{"formula": "YLuO4 (010)", "sg": "Cm", "case": "thickness t = 7.3 Å", "xc": "HSE06 hybrid DFT", "IP [eV]": 5.10}
{"formula": "Hg4CdMg2Te7", "sg": "R3m", "case": "neutral Te vacancy (site 3 of 7), 42-atom supercell", "xc": "r2SCAN meta-GGA", "mean outward displacement of first-shell atoms from the defect site [Å]": -0.190, "maximum host-atom displacement [Å]": 2.697}
{"formula": "Ir8Rh", "sg": "I4/mmm", "case": "(100) surface, 16.2 Å film", "xc": "optB88-vdW", "workfunction [eV]": 4.56}
{"formula": "V7W2Mo2", "sg": "C2/m", "case": "(001) surface, 11.4 Å film", "xc": "DFT (PBEsol)", "near-Fermi-level density of states (DOS, window half-width ≈ 0.2 eV) [states/eV per atom]": 0.956}
{"formula": "ZnIr4Ca2Ge3", "sg": "P-4m2", "case": "neutral Ir vacancy (site 3 of 3), 30-atom supercell, referenced to the pure elements", "xc": "DFT (PBEsol)", "formation energy E_f [eV]": 0.77}
{"formula": "MoW4S6Te4", "case": "Br substituting for S (site 2 of 6) in a sheet, 1 in every 18 substituted", "xc": "DFT (PBEsol)", "remark": "doubtful", "workfunction [eV]": 3.54}
{"formula": "AlPtNb6", "sg": "Pm-3", "case": "Si substituting for Al, 1 in every 4 substituted", "xc": "PET-MAD-S 1.6 (machine-learned potential)", "substitutional energy [eV]": -0.66}
{"formula": "AlTaN2 (11-20)", "sg": "P3m1", "case": "thickness t = 9.3 Å", "xc": "HSEsol", "IP [eV]": 3.49}
{"formula": "Cd4RbP2As", "sg": "R-3m", "case": "neutral H interstitial, 32-atom supercell", "xc": "r2SCAN meta-GGA", "maximum host-atom displacement [Å]": 0.413}
{"formula": "Al4Mn", "sg": "I4/m", "xc": "PBEsol+DMFT", "largest local d moment surviving at long times in the paramagnet [μ_B]": 1.434, "maximum equal-time d-shell moment [μ_B]": 2.313, "m*/m_band": 2.955}
{"formula": "Rb8SeSTe2", "sg": "P2/m", "xc": "DFT (PBEsol)", "enthalpy of formation [eV per atom]": -1.00}
{"formula": "MgY3Pd4", "sg": "P4/mmm", "xc": "HSE06 hybrid DFT", "near-Fermi-level density of states (DOS, window half-width ≈ 0.4 eV) [states/eV per atom]": 0.428}